| Formula | Space group | System | Method | Remark | Result |
|---|---|---|---|---|---|
| orthorhombic GeSeTe | Pmm2, orthorhombic | atomically thin sheet, 1 layer | rVV10 | doubtful | work function 4.77 eV |
| tetragonal SnPbTi2O6 | I4mm, tetragonal | - | PBEsol+U | doubtful: it relaxed to a cell whose proportions differ from the given one's by over 8% | electron band mass 1.01 mₑ |
| Y5Sc4In4 | P-1 | Hf substituting for Sc, 1 in 8 | r2SCAN+SOC | doubtful: it includes the strain energy of another functional's geometry | substitutional energy 0.46 eV |
| cubic TiWMoAl | F-43m, cubic | - | SOGGA | - | density of states within about 0.2 eV of the Fermi energy 1.132 states/eV per atom; mean Fermi speed 2.434 10⁵ m/s |